Computed values

At the ωB97M-V//ωB97X-D3(BJ) level, the gas-phase ion-pair formation e⁻ + Cu(NH2) → Cu⁺ + NH2⁻ + e⁻ (remark: not checked against measurements) shows a thermochemical threshold energy at 0 K of 9.60 eV.